Relaxed structures from a DFT study of an O vacancy near the interface of orthorhombic Hf0.5Zr0.5O2(100) on amorphous Al2O3

They can include metastable forms and reference structures, such as a clean host or a free molecule. Learned potentials proposed many of the starting structures, and made any amorphous part.

A periodic cell (Al108Hf50O361Zr50, charge +1, net moment 1 μB), relaxed in HSE06:
569
Lattice="11.3553 11.343 0 -11.2586 11.343 0 0 0 24.4208" pbc="T T T"
O -4.114 15.283 0.016
O 7.175 15.3 0.03
O -7.676 8.186 0.109
O 3.666 8.204 0.112
O -3.898 8.707 0.105
O -6.826 10.788 0.078
O -5.016 12.932 0.095
O 6.256 12.914 0.097
O 1.385 3.468 0.158
O -2.666 6.136 0.175
O 7.525 8.758 0.163
O 1.389 14.75 0.163
O -6.517 15.856 0.248
O -2.653 17.474 0.173
O -1.424 10.093 0.313
O 4.755 15.825 0.254
O 10.142 10.165 0.403
O 2.586 11.16 0.39
O -0.137 6.58 0.525
O -9.451 11.061 0.516
O -2.136 13.551 0.509
O 9.085 13.558 0.524
O -0.113 17.73 0.558
Zr -4.9 11.083 0.943
Zr 6.561 11.105 0.966
Zr 4.19 6.379 1.058
Zr 2.058 13.047 1.112
Zr -9.325 13.067 1.125
Zr -2.362 15.621 1.124
Zr 4.194 17.734 1.052
Zr -0.186 19.642 1.093
Zr -2.428 4.266 1.156
Zr -0.241 8.427 1.238
Hf 1.081 5.135 1.418
Hf 1.15 16.405 1.441
Hf -3.767 7.227 1.495
Hf -8.082 9.736 1.453
Hf 3.3 9.666 1.525
Hf -1.371 11.965 1.549
Hf -5.684 14.375 1.467
Hf 5.633 14.394 1.479
Hf -3.673 18.599 1.53
Hf 9.995 12.001 1.562
O -7.46 13.199 1.796
O 3.891 13.227 1.83
O -3.15 11.001 1.984
O 8.237 10.98 1.98
O 1.548 19.924 2.023
O -0.646 4.13 2.097
O 1.55 8.666 2.051
O -0.596 15.378 2.074
O -5.376 6.213 2.242
O 5.957 6.248 2.269
O 5.102 10.298 2.27
O -1.864 7.95 2.389
O -6.223 10.222 2.447
O 0.531 12.439 2.397
O -1.762 19.3 2.413
O 0.466 1.192 2.49
O 2.816 5.681 2.513
O -3.912 14.76 2.545
O 2.879 16.98 2.524
O 7.391 14.782 2.563
O -7.464 8.017 2.732
O -5.203 12.576 2.712
O 6.162 12.572 2.726
O 1.646 3.449 2.771
O -2.938 5.7 2.799
O 3.897 8.006 2.784
O -0.707 10.248 2.803
O 1.712 14.723 2.776
O -2.862 17.033 2.795
O -0.677 21.707 2.906
O 0.407 6.447 3.113
O -4.196 8.573 3.098
O 7.128 8.615 3.108
O -8.644 10.93 3.128
O 2.689 10.936 3.128
O 0.469 17.684 3.146
O -1.814 13.088 3.217
O 9.486 13.163 3.223
O -6.346 15.331 3.197
O 4.969 15.312 3.225
Zr -2.499 9.661 3.698
Zr 8.867 9.678 3.745
Zr -6.901 11.974 3.729
Zr 4.436 11.992 3.716
Zr -0.129 2.921 3.784
Zr 2.132 7.428 3.81
Zr -0.085 14.238 3.765
Zr 2.152 18.78 3.776
Zr -4.699 5.146 3.869
Zr -4.622 16.467 3.857
Hf 3.103 4.093 4.108
Hf -1.406 6.365 4.075
Hf 5.396 8.585 4.136
Hf -5.976 8.65 4.082
Hf -10.474 10.911 4.116
Hf 0.844 10.888 4.082
Hf -3.673 13.172 4.072
Hf 7.65 13.202 4.091
Hf 3.155 15.438 4.116
Hf -1.336 17.705 4.086
O -3.551 11.119 4.635
O 7.784 11.137 4.646
O -8.05 13.378 4.617
O 3.285 13.37 4.624
O -1.264 4.358 4.684
O -5.832 6.631 4.711
O 5.51 6.607 4.745
O 0.993 8.871 4.654
O -1.212 15.671 4.664
O 1.018 20.213 4.652
O 4.757 10.369 5.049
O 0.174 1.3 5.128
O 2.447 5.833 5.117
O -2.062 8.107 5.068
O -6.591 10.394 5.11
O 0.248 12.62 5.082
O 2.492 17.18 5.123
O -2.01 19.441 5.092
O -4.293 14.871 5.168
O 7.012 14.889 5.185
O 1.345 3.56 5.406
O -3.185 5.839 5.386
O -7.73 8.132 5.383
O 3.599 8.108 5.412
O -0.902 10.374 5.408
O -5.423 12.638 5.374
O 5.885 12.64 5.383
O 1.399 14.891 5.401
O -3.125 17.163 5.386
O -0.856 21.712 5.461
O -0.146 6.591 5.808
O -4.658 8.868 5.793
O 6.672 8.857 5.818
O -9.183 11.107 5.84
O 2.138 11.094 5.814
O -2.382 13.374 5.812
O 8.921 13.39 5.841
O -6.887 15.643 5.836
O 4.421 15.652 5.84
O -0.104 17.921 5.822
Zr -2.546 4.094 6.426
Zr 4.249 6.35 6.438
Zr -0.286 8.636 6.4
Zr -4.781 10.898 6.393
Zr 6.535 10.904 6.391
Zr -9.292 13.14 6.413
Zr 2.027 13.128 6.396
Zr -2.487 15.418 6.417
Zr 4.287 17.718 6.409
Zr -0.229 19.973 6.419
Hf 0.971 5.148 6.731
Hf -3.536 7.427 6.714
Hf -8.032 9.699 6.747
Hf 3.271 9.691 6.744
Hf -1.261 11.953 6.713
Hf 10.043 11.965 6.736
Hf -5.746 14.214 6.745
Hf 5.558 14.22 6.748
Hf 1.038 16.486 6.725
Hf -3.463 18.752 6.732
O -0.71 4.003 7.315
O -5.215 6.275 7.26
O 6.1 6.272 7.274
O 1.547 8.605 7.304
O -2.973 10.835 7.31
O 8.328 10.84 7.329
O -7.461 13.073 7.304
O 3.845 13.071 7.306
O -0.657 15.336 7.301
O 1.598 19.946 7.309
O 0.472 1.12 7.731
O 2.74 5.672 7.707
O 0.52 12.46 7.703
O -3.981 14.758 7.749
O 2.798 17.016 7.71
O -1.77 7.961 7.75
O -6.244 10.211 7.791
O 5.06 10.212 7.772
O 7.323 14.762 7.758
O -1.713 19.297 7.771
O -2.846 5.679 7.993
O -7.397 7.961 8.007
O 3.909 7.957 8.022
O -0.646 10.208 8.022
O -5.102 12.498 8.039
O 6.204 12.499 8.047
O -2.789 17.014 7.996
O -0.603 21.551 8.047
O 1.625 3.396 8.059
O 1.678 14.736 8.054
O -4.124 8.531 8.45
O 0.396 6.306 8.451
O 7.188 8.522 8.459
O -8.599 10.818 8.502
O 2.708 10.818 8.493
O -1.834 13.119 8.469
O 9.472 13.124 8.489
O -6.341 15.337 8.483
O 4.966 15.33 8.491
O 0.45 17.641 8.453
Zr -4.667 5.16 9.015
Zr 2.135 7.384 9.019
Zr 4.454 11.922 9.05
Zr -0.131 14.207 9.043
Zr -4.613 16.5 9.021
Zr 2.186 18.725 9.016
Zr -0.181 2.867 9.058
Zr -2.444 9.713 9.079
Zr 8.86 9.715 9.095
Zr -6.855 11.925 9.051
Hf -10.462 10.812 9.305
Hf 0.845 10.809 9.292
Hf 3.121 3.998 9.376
Hf -1.408 6.39 9.358
Hf -5.906 8.573 9.409
Hf 5.407 8.568 9.415
Hf -3.629 13.188 9.416
Hf 7.673 13.191 9.426
Hf 3.168 15.343 9.373
Hf -1.35 17.731 9.364
O -5.912 6.537 9.834
O 5.401 6.535 9.84
O 0.954 8.812 9.925
O 1.001 20.151 9.928
O -1.209 4.372 10.008
O -3.573 11.168 9.976
O 7.735 11.173 9.992
O -8.042 13.309 9.951
O 3.272 13.309 9.953
O -1.162 15.707 10
O 2.473 5.732 10.238
O 2.52 17.074 10.241
O 0.217 1.192 10.296
O 0.275 12.534 10.276
O -4.203 14.929 10.334
O 7.103 14.936 10.335
O -1.993 8.119 10.409
O -1.942 19.458 10.421
O -3.224 5.886 10.549
O -6.549 10.333 10.508
O 4.762 10.331 10.505
O -0.982 10.436 10.628
O 10.32 10.435 10.642
O -3.172 17.227 10.553
O 1.325 3.48 10.726
O -7.765 8.06 10.667
O 3.542 8.059 10.674
O -5.502 12.691 10.716
O 5.804 12.691 10.732
O 1.374 14.821 10.721
O -4.513 8.898 11.008
O 6.803 8.903 11.014
O -0.168 6.619 11.176
O -9.184 10.925 11.196
O 2.127 10.922 11.194
O -2.348 13.364 11.159
O 8.955 13.369 11.17
O -6.878 15.579 11.227
O 4.424 15.577 11.238
O -0.121 17.954 11.182
Zr -9.383 12.898 11.535
Zr 1.926 12.897 11.527
Zr 4.109 6.277 11.645
Zr -0.24 8.758 11.649
Zr 4.155 17.62 11.643
Zr -2.682 4.157 11.658
Zr -4.786 10.859 11.699
Zr 6.521 10.861 11.711
Zr -2.625 15.501 11.655
Zr -0.191 20.099 11.653
Hf 0.797 5.053 11.892
Hf 0.853 16.39 11.894
Hf -3.43 7.415 11.962
Hf -3.377 18.759 11.97
Hf -7.913 9.536 12.12
Hf 3.395 9.536 12.126
Hf -1.252 11.95 12.18
Hf 10.055 11.953 12.187
Hf -5.935 14.067 12.229
Hf 5.357 14.063 12.244
O -5.404 6.848 12.343
O 5.906 6.854 12.344
O -0.858 4.131 12.66
O 2.352 5.93 12.732
O -2.866 10.682 12.709
O 8.437 10.692 12.733
O -0.807 15.468 12.66
O 2.404 17.271 12.734
O 1.508 8.541 12.791
O -7.85 13.328 12.768
O 3.446 13.314 12.783
O 1.556 19.88 12.791
O 0.38 1.649 12.93
O 0.43 12.988 12.919
O -4.158 14.725 12.959
O 7.138 14.716 12.964
O -3 5.703 13.1
O -1.636 8.084 13.114
O -0.186 10.354 13.11
O -2.943 17.049 13.105
O -1.585 19.436 13.127
O -0.135 21.699 13.112
O -6.102 9.79 13.185
O 5.207 9.788 13.187
O 6.136 12.249 13.23
O -5.164 12.252 13.208
O -7.495 7.707 13.435
O 3.813 7.703 13.437
O -3.92 8.248 13.836
O 7.388 8.257 13.843
O -1.888 1.978 13.914
Al -0.351 2.987 13.948
O 1.354 3.883 13.915
Al -5.684 7.808 13.895
Al 5.623 7.818 13.893
O -8.44 10.442 13.903
O 2.87 10.438 13.915
O -1.835 13.317 13.908
Al -0.295 14.322 13.948
O 1.403 15.224 13.912
Al 2.104 7.167 14.048
Al 2.153 18.508 14.048
Al -2.645 9.507 14.079
Al 8.657 9.515 14.1
O -6.857 15.154 14.133
Al 2.879 2.915 14.189
Al 1.196 9.918 14.2
Al 2.913 14.238 14.208
O 4.441 15.13 14.155
Al 1.246 21.259 14.197
Al -3.341 14.079 14.361
Al 7.95 14.063 14.368
O 0.303 6.381 14.466
O 0.351 17.721 14.468
Al -3.643 5.743 14.741
Al -1.146 7.353 14.728
Al -3.583 17.086 14.749
Al -1.084 18.71 14.731
O -5.394 6.082 14.79
O 5.923 6.087 14.786
Al -4.875 11.678 14.84
Al 6.422 11.671 14.86
Al -7.101 9.948 15.012
Al 4.194 9.95 15.04
Al 4.466 5.186 15.192
Al 4.508 16.516 15.201
O 1.582 8.431 15.29
O -3.55 10.55 15.254
O 7.753 10.552 15.291
O 1.624 19.772 15.287
O -3.242 4.14 15.416
Al 0.947 4.972 15.402
O 2.747 5.823 15.36
O -1.286 9.049 15.384
O -3.166 15.485 15.429
Al 0.997 16.312 15.405
O 2.793 17.164 15.361
O -1.237 20.406 15.4
O -6.046 8.528 15.498
O 5.258 8.531 15.501
O 7.034 13.149 15.512
O -4.282 13.17 15.483
O -8.926 13.453 15.549
O -0.521 3.88 15.588
O -10.546 10.98 15.637
O 0.761 10.972 15.644
O 2.331 13.453 15.569
O -0.461 15.206 15.595
O -2.398 6.594 15.73
O -2.341 17.956 15.729
O -6.261 11.329 15.802
O 5.042 11.329 15.836
O -8.078 9.941 16.531
Al -9.614 12.251 16.496
Al 1.654 12.254 16.537
Al -1.96 3.997 16.649
O 3.223 9.939 16.56
Al -0.324 9.966 16.578
Al -0.27 21.325 16.586
Al -1.889 15.308 16.674
O 4.433 4.897 16.945
Al 2.241 19.993 16.947
Al -5.214 8.148 17.012
Al 6.108 8.155 17.007
Al 2.18 8.648 16.955
Al -3.138 10.301 16.951
Al 8.173 10.318 16.99
O 4.476 16.236 16.952
O 1.151 5.24 17.221
Al -3.955 13.344 17.177
Al 7.352 13.332 17.209
O 1.192 16.597 17.223
O -2.255 2.336 17.275
O -3.475 8.622 17.325
O 7.847 8.631 17.337
O -2.208 13.659 17.307
O -4.683 6.457 17.434
O -1.536 10.884 17.422
O 9.784 10.921 17.448
O -4.618 17.8 17.396
Al 2.906 5.671 17.457
Al -6.983 11.013 17.491
Al 4.306 11.007 17.526
Al 2.954 17.022 17.467
Al -2.713 18.218 17.622
O 0.45 1.408 17.73
Al -2.772 6.872 17.659
O -4.024 11.643 17.714
O 3.066 7.39 17.767
O 0.68 9.168 17.807
O 7.307 11.646 17.811
O -8.494 11.985 17.848
O 0.451 12.693 17.784
O 3.13 18.741 17.766
O 0.74 20.52 17.801
O -5.965 9.444 17.94
O 5.359 9.436 17.943
O 2.807 12.003 17.875
O 6.453 14.548 17.932
O -4.817 14.575 17.928
Al -5.334 16.212 17.896
Al 5.965 16.196 17.911
O -2.362 5.071 17.985
O -2.267 16.427 17.988
Al -1.208 1.224 18.187
O -0.998 7.134 18.254
Al -1.227 12.501 18.281
O -0.966 18.505 18.295
Al 0.208 5.855 18.599
Al 0.252 17.22 18.6
O -6.232 11.683 19.006
O 5.033 11.544 19.124
Al -9.651 12.448 19.152
Al 1.634 12.434 19.188
O 3.078 5.367 19.286
Al 0.006 8.332 19.294
O 3.133 16.706 19.288
Al 0.084 19.703 19.307
Al -4.417 11.5 19.435
O 1.189 7.018 19.501
Al 6.917 11.44 19.536
O 1.254 18.371 19.475
Al -6.319 9.236 19.624
Al 4.972 9.299 19.631
O 1.639 2.861 19.733
O -3.349 6.781 19.732
Al 3.04 7.269 19.731
O 1.694 14.2 19.745
O -5.457 16.308 19.66
O 5.862 16.28 19.674
O -3.361 18.154 19.671
O -1.154 2.103 19.768
O -0.487 4.732 19.761
O -8.1 9.227 19.838
O 3.176 9.217 19.813
O -2.481 11.599 19.837
O -1.089 13.521 19.796
O -0.417 16.121 19.803
Al 3.09 18.606 19.753
Al -2.298 5.131 19.95
O -6.327 7.497 19.857
O 4.962 7.537 19.876
O -10.815 11.202 19.956
O 0.453 11.185 19.987
Al -2.217 16.528 19.955
O -1.532 8.89 20.089
O 8.769 11.516 20.094
O -1.449 20.293 20.11
Al 3.013 3.905 20.229
Al 3.07 15.245 20.234
O -3.227 3.694 20.316
Al -5.032 6.453 20.339
Al 6.234 6.473 20.349
O -6.847 14.201 20.308
O 4.446 14.167 20.337
Al 0.043 3.2 20.398
O -4.913 10.079 20.376
Al -6.892 12.453 20.432
O -4.449 13.009 20.367
O 6.803 12.965 20.42
Al 0.118 14.583 20.419
Al -5.025 14.749 20.444
O -3.167 15.12 20.357
O 6.406 10.02 20.467
Al -1.163 10.583 20.544
O -8.555 11.914 20.492
O 2.722 11.889 20.542
Al 4.404 12.418 20.53
Al 6.273 14.716 20.463
Al -2.678 13.388 20.63
Al -9.282 10.262 20.731
Al 10.23 10.623 20.67
Al 8.609 13.319 20.658
Al 2.025 10.228 20.757
Al -2.46 19.086 20.929
O 0.762 8.966 21.002
O 0.838 20.304 20.967
Al -2.414 7.674 21.137
O -1.904 17.518 21.537
O -1.981 5.986 21.571
O 3.051 7.185 21.806
O 3.056 18.557 21.795
O 2.483 4.321 21.923
O 2.502 15.704 21.907
O -3.62 8.619 22.028
O -6.335 11.714 21.968
O 0.178 2.789 22.111
O -4.973 6.238 22.073
O 7.888 8.644 22.104
Al -5.128 10.367 22.11
O 4.936 11.67 22.09
O 0.235 14.13 22.127
O -4.843 17.621 22.078
Al 6.231 10.403 22.201
O -1.356 10.588 22.274
O -5.089 14.897 22.264
O 6.226 14.864 22.281
O 2.825 10.048 22.395
O -8.55 10.155 22.398
O 10.335 10.521 22.42
O -2.553 13.42 22.412
O 8.765 13.44 22.428
Al 0.285 19.54 22.449
O 0.486 6.4 22.487
Al 0.281 8.142 22.457
O -6.081 8.912 22.513
O 0.494 17.78 22.467
Al 2.144 5.923 22.65
O 5.361 8.899 22.603
Al 2.146 17.303 22.644
Al 3.659 8.539 22.791
Al -7.785 8.593 22.808
Al 1.748 3.022 22.909
O -1.445 8.011 22.891
Al 1.807 14.4 22.903
Al -4.816 7.771 23.083
Al 6.667 7.794 23.134
Al -7.675 11.524 23.139
Al 3.512 11.484 23.23
Al -1.256 6.035 23.301
O 2.809 13.082 23.337
Al -4.045 13.854 23.32
Al -1.202 17.423 23.319
O -1.276 19.369 23.338
Al -1.134 2.509 23.437
Al -2.646 9.534 23.363
Al 8.889 9.585 23.442
O -3.986 10.856 23.36
O 7.472 10.893 23.371
O -8.545 13.009 23.392
Al 7.282 13.846 23.361
Al -1.082 13.854 23.414
Al 6.073 16.315 23.41
Al -5.18 16.351 23.413
Al -0.198 10.689 23.57
O -1.26 15.617 23.725
O -1.244 4.268 23.802
O 0.727 9.193 23.812
O 0.988 20.355 23.814
Al 0.351 22.072 23.83
O -0.129 1.146 24.214
O -0.063 12.333 24.156
O -5.392 6.664 24.334
O 5.968 6.698 24.346
O 2.46 5.872 24.374
O 2.479 17.175 24.368
